Computed values

According to r2SCAN+rVV10, SbTeI [R3m] (anion: I) has a ΔE_hydrolysis (to HI) of 1.13 eV per H₂O.